Calculated properties

Compound; System; Theory; Shortest interfacial C-Mo bond, adsorbate C to substrate Mo [Å]; Largest Δd(C-H) on adsorption [Å]; Largest Δd(C-N) on adsorption [Å]
1,3-dimethylimidazol-2-ylidene adsorbed on Mo(110), with half a layer of O in threefold hollows (2×1); undissociated, 0.89 molecules/nm²; r2SCAN+rVV10; 2.30; 0.017; -0.010